Computed values

## defect complex of a threefold-coordinated vacancy with adjacent titanium and strontium impurities in HfO2 at Δμ(O) = −2 eV
VASP (PBEsol, Makov-Payne) results
U (correlation energy): 0.548 eV
binding energy: 2.67 eV